cubic C4H12Br4FeN in F-43m, #216 by rVV10 → incompressibility 10 GPa
cubic ZnPdZr2 in Fm-3m, #225 by PBEsol → incompressibility 133 GPa